Computed values

TaVN2 (space group Amm2, no. 38), +1.6% equibiaxial strain in (001), other strain components zero | r2SCAN (remark: doubtful) | density of states within about 0.2 eV of the Fermi level 0.074 states/eV per atom